First-principles data

Compound  Symmetry  System  Functional  Remark  Result
CuAu-I ordered InGaAs2  P-4m2, No. 115  nearest-neighbor C_As–C_As pair, In and Ga in alternate (001) planes (the real alloy is mostly random), charge +2, C1 symmetry, local vibrational mode: the 4th highest of 4 found about its light atoms  r²SCAN  may lie within the host's longitudinal optical band  Δω_harm (¹²C→¹³C at both defect C atoms) -2.4 cm^-1
monoclinic Ga2O3  -  nearest-neighbor Li_Ga–Si_Ga pair, charge 0, at a 4-fold site of Ga, C1 symmetry, local vibrational mode: the 3rd highest of 3, mainly a stretch of O-Si  r²SCAN  its lab check passed, but had no case like this; may lie within the host's longitudinal optical band  isotopic shift Δν in the harmonic approximation (³⁰Si relative to ²⁸Si at the Si atom of the defect) -6.6 cm^-1
HfZrO4  Pc, No. 7  nearest-neighbor Si_Hf–Va_Hf pair, polar orthorhombic phase, Hf and Zr in alternate (001) planes, charge -4, C1 symmetry, local vibrational mode: the 2nd highest of 3, mainly a stretch of O-Si  r²SCAN  its lab check passed, but had no case like this  isotopic shift Δν in the harmonic approximation (³⁰Si relative to ²⁸Si at the Si atom of the defect) -8.7 cm^-1; ¹⁶O → ¹⁸O isotope shift of the harmonic frequency for an O atom 1.65 Å from the defect Si atom -22.5 cm^-1
zincblende GaAs  -  nearest-neighbor B_Ga–Va_As pair, charge +1, Cs symmetry, local vibrational mode: the 3rd highest of 3  r²SCAN  -  harmonic vibrational frequency shift on substituting ¹⁰B for the defect's ¹¹B 16.5 cm^-1
periclase (MgO)  -  nearest-neighbor N_O–Na_Mg pair, charge +4, Cs symmetry, local vibrational mode: the 3rd highest of 3  r²SCAN  its lab check passed, but had no case like this  ν_harm(¹⁵N) − ν_harm(¹⁴N) for isotopic substitution of the defect N -13.9 cm^-1
monoclinic ZrO2  P21/c, No. 14  nearest-neighbor La_Zr–N_O pair, charge 0, at a 4-fold site of O, C1 symmetry, local vibrational mode: the only one, mainly a stretch of O-N  r²SCAN  its lab check passed, but had no case like this; may lie within the host's longitudinal optical band  ν_harm(¹⁵N) − ν_harm(¹⁴N) for isotopic substitution of the defect N -14.2 cm^-1
wurtzite GaN  P63mc  B on Ga's site next to Ca on Ga's site, charge 0, Cs symmetry, local vibrational mode: the highest of 9, mainly a stretch of N-B  r²SCAN  -  harmonic vibrational frequency shift on substituting ¹⁰B for the defect's ¹¹B 34.2 cm^-1; ν_harm(¹⁵N) − ν_harm(¹⁴N) for substitution of one N at a distance of 1.44 Å from the defect B -13.4 cm^-1
4H-SiC  -  nearest-neighbor Ti_Si–C_i pair, 4H polytype, charge -1, Cs symmetry, local vibrational mode: the 2nd highest of 3, an asymmetric Si-C-Ti stretch  r²SCAN  may lie within the host's longitudinal optical band  harmonic isotope shift ν(¹³C) − ν(¹²C) for substitution of the defect C atom -16.1 cm^-1; harmonic isotope shift ν(¹³C) − ν(¹²C) for one C neighbor 1.38 Å from the defect's C -11.9 cm^-1
bixbyite In2O3  -  nearest-neighbor Ti_In–O_i pair, charge -1, C1 symmetry, local vibrational mode: the highest of 4  r²SCAN  its lab check passed, but had no case like this  isotopic shift in harmonic frequency when the defect's ¹⁶O is replaced by ¹⁸O -24.9 cm^-1; isotopic shift in harmonic frequency on substituting ¹⁸O for ¹⁶O at a site 2.44 Å from the defect's O -6.6 cm^-1
wurtzite ZnO  -  nearest-neighbor Al_Zn–Na_Zn pair, charge 0, C1 symmetry, local vibrational mode: the highest of 7, mainly a stretch of O-Al  r²SCAN  its lab check passed, but had no case like this  ¹⁶O → ¹⁸O isotope shift of the harmonic frequency for an O atom 1.75 Å from the defect Al atom -24.9 cm^-1
cubic Y2O3  -  nearest-neighbor Ca_Y–N_O pair, charge +3, C1 symmetry, local vibrational mode: the 3rd highest of 3, mostly of atoms other than the defect's N  r²SCAN  its lab check passed, but had no case like this  ν_harm(¹⁵N) − ν_harm(¹⁴N) for isotopic substitution of the defect N -1.6 cm^-1
wurtzite BeO  -  nearest-neighbor B_Be–H_i pair, charge 0, Cs symmetry, local vibrational mode: the highest of 3, mainly a stretch of B-H  r²SCAN  -  Δω_harm (H→D at the defect) -815.3 cm^-1; ratio of harmonic wavenumbers before and after replacing the H atom in the defect with deuterium 1.372; harmonic vibrational frequency shift on substituting ¹⁰B for the defect's ¹¹B 8.2 cm^-1
m-HfO2  -  nearest-neighbor Nb_Hf–H_i pair, charge -1, C1 symmetry, local vibrational mode: the 2nd highest of 3  r²SCAN  -  Δω_harm (H→D at the defect) -338.0 cm^-1; ratio of harmonic wavenumbers before and after replacing the H atom in the defect with deuterium 1.373
alpha-Al2O3  R-3c  C on Al's site next to a vacancy of Al, charge +2, C1 but nearly C3 symmetry, local vibrational mode: the 2nd highest of 3  r²SCAN  its lab check passed, but had no case like this; the ground state's spin is unsure; a nearby empty level may soften the modes too much  harmonic isotope shift ν(¹³C) − ν(¹²C) for substitution of the defect C atom -42.2 cm^-1